Calculations on Mg2ZrN2 (P-3m1) (-3% uniaxial strain along [0001], other dimensions held) with r2SCAN (remark: without LO-TO splitting) yield a top zone-centre optical mode of 498 cm^-1.